crystal	space group	case	functional	remark	specific surface energy [J/m2]
Cu2ZnSnSeTe3	Cm	(010) surface, 12.7 Å film	GAM	doubtful: it includes the strain energy of another functional's geometry	0.37
(101̄1) CoIr surface	R3̄m	d_slab = 6.8 Å	GGA-PBEsol	-	2.81
(110) Au₄NiY₅ surface	P4/mmm	d_slab = 9.9 Å	HISS	doubtful: it includes the strain energy of another functional's geometry	1.05
(010) AlLa₂Si surface	P2₁/m	d_slab = 12.2 Å	AM05	doubtful: it includes the strain energy of another functional's geometry	1.15